DFT results

Crystal & Symmetry & System & Method & Remark & Result \\
\hline
elemental silicon & - & $\mathrm{Te_{Si}}$-$\mathrm{Sn_{Si}}$ pair, charge +1, spin 1/2, about C3v symmetry, nucleus: Te with 3 Si at 2.62 to 2.63 Å and 1 Sn at 2.83 Å, part of the defect, 2.62 Å from the atom with the most spin & HSE06 & probably depends on the cell's size & net spin on the atom (in its Voronoi cell) 0.018 electrons; net s spin on the atom (in its PAW sphere) 0.040 electrons; net p spin on the atom (in its PAW sphere) -0.021 electrons; net d spin on the atom (in its PAW sphere) 0.002 electrons \\
4H-SiC & P63mc & As on Si's site next to B on C's site, 4H polytype, charge +1, spin 1/2, on the quasi-cubic site of C and the quasi-cubic site of Si, about C1 symmetry, nucleus: Si with 4 C at 1.88 to 1.90 Å, 4.75 Å from the atom with the most spin & DD-PBE0 on HSE06 geometries & probably depends on the cell's size & net spin on the atom (in its Voronoi cell) 0.011 electrons \\
ferroelectric orthorhombic hafnium dioxide & - & $\mathrm{H_{i}}$-$\mathrm{Mg_{Hf}}$ pair, charge 0, spin 1/2, about C1 symmetry, nucleus: Hf with 7 O at 2.02 to 2.24 Å, 2.24 Å from the atom with the most spin & DD-PBE0 on HSE06 geometries & this charge is never the stable one; the electron may be partly the host's own & net spin on the atom (in its Voronoi cell) -0.010 electrons \\
wurtzite ZnO & P63mc & Cu on Zn's site next to a vacancy of O, charge 0, spin 1/2, about Cs symmetry, nucleus: Cu with 3 O at 1.91 to 1.95 Å, part of the defect and with the most spin & r2SCAN on HSE06 geometries & this charge is never the stable one & net spin on the atom (in its Voronoi cell) 0.623 electrons \\
ordered Hf$_{0.5}$Zr$_{0.5}$O$_{2}$ & Pc, No. 7 & $\mathrm{Sr_{Hf}}$-$\mathrm{F_{O}}$ pair, polar orthorhombic phase, Hf and Zr in alternate (001) planes, charge 0, spin 1/2, on the O site with 2 Hf and 1 Zr at a mean 2.11 Å, about C1 symmetry, nucleus: Hf with 7 O at 2.01 to 2.25 Å, 2.19 Å from the atom with the most spin & PBEsol on HSE06 geometries & this charge is never the stable one; the defect's images may have set the spin's place & net spin on the atom (in its Voronoi cell) -0.011 electrons \\
Si2N2O & Cmc21 & F on O's site next to P on Si's site, charge +1, spin 1/2, about C1 symmetry, nucleus: F with 1 Si at 1.60 Å, part of the defect, 2.86 Å from the atom with the most spin & r2SCAN on HSE06 geometries & - & net spin on the atom (in its Voronoi cell) 0.001 electrons \\
baddeleyite (zirconium oxide) & - & $\mathrm{N_{O}}$-$\mathrm{C_{O}}$ pair, charge 0, spin 1/2, on the O site with 4 Zr at a mean 2.21 Å and the O site with 3 Zr at a mean 2.09 Å, about C1 symmetry, nucleus: Zr with 6 O at 2.07 to 2.31 Å and 1 C at 2.41 Å, 3.69 Å from the atom with the most spin & HSE06 & this charge is never the stable one & net spin on the atom (in its Voronoi cell) 0.065 electrons; net s spin on the atom (in its PAW sphere) 0.006 electrons; net p spin on the atom (in its PAW sphere) 0.002 electrons; net d spin on the atom (in its PAW sphere) 0.041 electrons; net f spin on the atom (in its PAW sphere) 0.001 electrons \\
diamond (carbon) & - & $\mathrm{Os_{C}}$, charge -1, spin 1/2, about C3v symmetry, nucleus: Os with 12 C at 1.82 to 2.59 Å, part of the defect and with the most spin & PBEsol on HSE06 geometries & - & net spin on the atom (in its Voronoi cell) 0.203 electrons \\
A-type lanthanum(III) oxide & - & $\mathrm{Co_{La}}$, charge +1, spin 5/2, about C3v symmetry, nucleus: La with 7 O at 2.34 to 2.82 Å, 5.34 Å from the atom with the most spin & HSE06 & - & net spin on the atom (in its Voronoi cell) 0.000 electrons \\
germanium & - & $\mathrm{Cd_{Ge}}$, at the measured lattice, charge 0, spin 1, about C3v symmetry, nucleus: Cd with 4 Ge at 2.51 to 2.57 Å, part of the defect, 2.57 Å from the atom with the most spin & HSE06 & probably depends on the cell's size; sensitive to the k-mesh & net spin on the atom (in its Voronoi cell) 0.165 electrons; net s spin on the atom (in its PAW sphere) -0.005 electrons; net p spin on the atom (in its PAW sphere) 0.094 electrons; net d spin on the atom (in its PAW sphere) 0.019 electrons; net f spin on the atom (in its PAW sphere) 0.001 electrons \\
corundum (aluminium oxide) & - & $\mathrm{Zn_{Al}}$-$\mathrm{Si_{Al}}$ pair, charge +1, spin 1/2, about C1 symmetry, nucleus: Si with 6 O at 1.73 to 1.88 Å, part of the defect, 3.23 Å from the atom with the most spin & r2SCAN on HSE06 geometries & - & net spin on the atom (in its Voronoi cell) 0.000 electrons \\
cubic yttrium(III) oxide & - & $\mathrm{Al_{Y}}$, charge -1, spin 1/2, on the Y site with 6 O at a mean 2.28 Å, about C1 symmetry, nucleus: Y with 6 O at 2.22 to 2.47 Å, with the most spin & PBEsol on HSE06 geometries & - & net spin on the atom (in its Voronoi cell) 0.188 electrons \\
beta-Si3N4 & P63/m & C on N's site next to Si on N's site, charge +1, spin 1/2, on the N site with 3 Si at a mean 1.73 Å and the N site with 3 Si at a mean 1.73 Å, about C1 symmetry, nucleus: Si with 3 N at 1.70 to 1.72 Å and 1 Si at 2.21 Å, 2.21 Å from the atom with the most spin & r2SCAN on HSE06 geometries & this charge is never the stable one & net spin on the atom (in its Voronoi cell) 0.034 electrons \\
zinc-blende SiGe & F-43m & Fe on Si's site, an ordered alloy, charge 0, spin 2, about C3v symmetry, nucleus: Si with 4 Ge at 2.40 to 2.42 Å, 3.92 Å from the atom with the most spin, mean of 3 alike & HSE06 & - & net spin on the atom (in its Voronoi cell) 0.008 electrons; net s spin on the atom (in its PAW sphere) 0.002 electrons; net p spin on the atom (in its PAW sphere) 0.003 electrons \\
rutile SnO2 & P42/mnm & F on O's site next to Zn on Sn's site, charge 0, spin 1/2, about Cs symmetry, nucleus: F with 2 Sn at 2.11 to 2.12 Å, part of the defect, 3.33 Å from the atom with the most spin & PBEsol on HSE06 geometries & - & net spin on the atom (in its Voronoi cell) 0.000 electrons \\